Simulation summary

compound  system  functional  remark  result
methylated a-SiO2 slab modeling SiOCH, bearing 2.8 Si-CH3 groups and 1.4 OH groups per nm²  reaction [C4H12NSi]* + Ru(PhEt)(Et-chd) → [C4H12NSi]Ru(PhEt)* + Et-chd (Ru(PhEt)(Et-chd) = (1-ethyl-1,4-cyclohexadiene)(ethylbenzene)ruthenium) at a full inhibitor layer of bis(dimethylamino)dimethylsilane (bound by SiMe2(NMe2)2 + H* → SiC4H12N* + C2H7N; 0.7 per nm²), 1.45 nm² periodic slab model  r²SCAN+rVV10  not checked against measurements; from a constrained structure, not a true saddle; one patch of a glass that a learned potential made; the slab may have a lower form  transition-state energy (relative to the separated reactants) 2.15 eV; activation barrier (from the adsorbed state) 2.86 eV
OH- and NH-terminated β-Si3N4(0001) (6.0 OH/nm², 6.0 NH/nm²)  reaction O-H* + HfCpCl3 → O-Hf(C5H5)Cl2* + HCl (HfCpCl3 = trichloro(cyclopentadienyl)hafnium), 1.50 nm² periodic slab model  r²SCAN+rVV10  this method missed its lab check on barriers; the slab has a lower form  transition-state energy (relative to the separated reactants) -0.08 eV
bare Ru(0001)  reaction Ru(tmm)(CO)3 → C7H5O3Ru* + H* (by C-H scission; Ru(tmm)(CO)3 = tricarbonyl(trimethylenemethane)ruthenium) at a full inhibitor layer of methanesulfonic acid (bound by MeSO3H → CH3SO3* + ½ H2; 5.7 per nm²), 1.57 nm² cell  rev-vdW-DF2//r²SCAN+rVV10  not checked against measurements; a higher saddle may lie on the way; an inhibitor lifts off the surface, over an unknown barrier; includes a rearrangement of the surface; the inhibitors move aside, over an unknown barrier  transition-state energy (relative to the separated reactants) 2.34 eV; activation barrier (from the adsorbed state) 2.67 eV; shift of the transition-state energy by the inhibitor (inhibited less uninhibited surface, each at its best site) 5.38 eV
OH-terminated amorphous Al2O3 (7.2 OH nm⁻²)  reaction phenol → OPh* + H* (by O-H scission), 1.11 nm² periodic slab model  ωB97M-V//r²SCAN+rVV10  r2SCAN+rVV10 missed its lab check on barriers; a lower path may exist; one patch of a glass that a learned potential made; the slab has a lower form  transition-state energy (relative to the separated reactants) -0.44 eV
bare tungsten(110)  reaction Hf(NMe2)4 → C8H23HfN4* + H* (by C-H scission; Hf(NMe2)4 = tetrakis(dimethylamido)hafnium) at a full inhibitor layer of (dimethylamino)trimethylsilane (bound by SiMe3(NMe2) → SiC5H14N* + ½ H2; 2.0 per nm²), 1.48 nm² periodic slab model  r²SCAN+rVV10  not checked against measurements; an unconfirmed saddle; the inhibitors move aside, over an unknown barrier  transition-state energy (relative to the separated reactants) 0.17 eV; activation barrier (from the adsorbed state) 0.87 eV; shift of the transition-state energy by the inhibitor (inhibited less uninhibited surface, each at its best site) 3.79 eV